DFT results

## Pt4SiGe3 (No. 6)
r2SCAN+SOC results
formation energy: -0.49 eV per atom

## KInO2 (No. 33)
DFT (PBEsol) results
formation energy: -1.54 eV per atom

## Ti3Cu (No. 123)
PET-OMAD-S (machine-learned potential) results
formation energy: -0.06 eV per atom

## ScAg5 (No. 123)
r2SCAN+rVV10 results
remark: doubtful: it includes the strain energy of another functional's geometry
formation energy: -0.10 eV per atom

## SrYAl3Ga (No. 160)
DFT (LDA) results
formation energy: -0.44 eV per atom

## CaZrTeO6 (No. 149)
DFT (PBEsol) results
formation energy: -2.37 eV per atom

## Ti2ZrVGe2 (P-4m2)
DFT (r2SCAN) results
formation energy: -0.52 eV per atom

## PtAl3 (No. 221)
DFT (LDA) results
formation energy: -0.48 eV per atom

## ZnSnAs2 (No. 160)
PET-MAD-S 1.6 (machine-learned potential) results
formation energy: -0.23 eV per atom
measured: ZnSnAs2 (I-42d): formation enthalpy = -58.6 kJ/mol

## CaAuAl4Ge2 (R-3m)
DFT (r2SCAN) results
formation energy: -0.49 eV per atom

## La2AgCu (Amm2)
r2SCAN+D3(BJ)-ATM+SOC results
formation energy: -0.17 eV per atom

## Rb2CuF5 (No. 123)
SevenNet-l3i5 (machine-learned potential) results
remark: not the ground state
formation energy: -2.22 eV per atom